Computed values

At the RPBE on r²SCAN+rVV10 geometries level, the short-circuited Mo(110)/Pca2_1-Hf0.5Zr0.5O2(001)/Mo(110) heterostructure (8 cation layers thick, ordered alloy, bcc Mo strained to match the film, abrupt interfaces, single domain, polarization relative to cubic fluorite, 1/2 extra H per outermost cation at the top interface, P pointing toward that interface) (remark: not checked against measurements) shows an electron barrier shift ΔΦe at the upper interface (nonstoichiometric minus stoichiometric) of 0.38 eV.